DFT results

MoSi2 (No. 139), freestanding NW (wire axis ∥ [100], D = 1.26 nm), 30 atoms per repeat, as Mo10Si20 by DFT-r2SCAN => share of the bulk's bonds lost in the ideal cut (bonds of up to 3.13 Å) 21 %, share of undercoordinated atoms in the ideal cut 57 %